First-principles data

- Ti2C (space group I41/amd, tetragonal): HSEsol electronic DOS in a window of about ±0.4 eV centered on the Fermi energy 0.329 states/eV per atom
- LiIO3 (space group P3, trigonal): DFT-r2SCAN cell parameter a 5.460 Å, c lattice constant 5.109 Å
- CaAu2Si2 (space group I4/mmm), (100) surface, 12.9 Å film: DFT-r2SCAN electronic DOS in a window of about ±0.2 eV centered on the Fermi energy 0.370 states/eV per atom
- GaCuSiSe4 (space group I-4, tetragonal), neutral Si vacancy, relative to the pure elements, supercell of 35 atoms: DFT-HSE06 (remark: doubtful: it includes the strain energy of another functional's geometry) defect formation enthalpy ΔHf 2.70 eV